First-principles data

crystal & symmetry & system & functional & remark & vacuum work function [eV] \\
\hline
CaSc₄Zn₅(1 0 1) & P4/mmm & t_film = 9.9 Å & PBEsol & - & 3.48 \\
TaCoAl₂(1 1 0) & P4/mmm & t_film = 6.0 Å & LDA & doubtful & 4.43 \\
Y₂Pt₂Sn(1 0 0) & P4/mbm & t_film = 7.6 Å & HISS+SOC & - & 3.39 \\
Zr2NiP2 & P63/mmc & (10-10) surface, 13.0 Å film & LDA & - & 3.62 \\
ScAuIn & - & (11-20) film, about 9 Å thick, with Mg for the outermost In & PBEsol & - & 4.12 \\
ScTiGe₄ & - & film with its surfaces parallel to the (010) planes, thickness t ≈ 9 Å (ordered-cell indices) & PBEsol & - & 4.28 \\
CoPt₃(1 1 0) & P4/mmm & t_film = 3.8 Å & r2SCAN & - & 5.50 \\
Ti₂Mo₃(112̄0) & R3̄m & t_film = 8.8 Å & r2SCAN & - & 4.63 \\
Au₂GeBi₂(0 1 0) & P1̄ & t_film = 6.0 Å & LDA & - & 4.47 \\
Y3ZnAl2 & P-3m1 & (10-10) surface, 4.4 Å film & rSCAN & - & 3.33 \\
Ca2Pd2Bi & P4/mbm & (100) surface, 7.8 Å film & r2SCAN+rVV10+SOC & - & 2.90 \\
MgTi₄Rh₅(1 1 0) & P4/mmm & t_film = 8.8 Å & optPBE-vdW & - & 4.40 \\
CoNi₃Cu₂(1 0 0) & Pmn2₁ & t_film = 6.2 Å & PBEsol & - & 4.63 \\
MnNi₂ & - & film with its surfaces parallel to the (001) planes, ≈11-Å-thick layer, film plane {100} in the underlying cubic frame, outermost Mn exchanged for Pd & r2SCAN & doubtful & 4.96 \\
ScAu₂AgGa₂(112̄0) & P3̄m1 & t_film = 4.4 Å & r2SCAN & - & 4.42 \\
Ca₂LaAu₂(1 0 0) & P4/mbm & t_film = 11.8 Å & PBEsol & - & 3.01 \\
TiRhAs & - & film with its surfaces parallel to the (110) planes, ~8 Å thick, indexed on the ordered crystal's axes, outermost As replaced by Bi & PBEsol & - & 4.16 \\
ordered Cs₀.₇₅Na₀.₂₅Te(1 0 0) & Immm & t_film = 8.6 Å & r2SCAN+D3(BJ) & - & 3.01 \\
Mg₂LaPd(0 1 0) & Cmcm & t_film = 10.4 Å & r2SCAN & - & 2.76 \\
PdAg₅(1 0 0) & Cmmm & t_film = 6.1 Å & r2SCAN & - & 4.34 \\
Hf₂NbAg(1 1 0) & P4/mmm & t_film = 9.5 Å & HISS & - & 4.22 \\
PdAu3In2 & C2/m & (100) surface, 17.8 Å film & r2SCAN & - & 4.42 \\
Co₄PdNi(112̄0) & P3m1 & t_film = 6.3 Å & HSE06 & doubtful: the run may have ended in a false, metastable or unconverged electronic or spin state & 4.16 \\
RhCu4Al5 & P4/m & (110) surface, 13.9 Å film & vdW-DF-C09 & - & 4.09 \\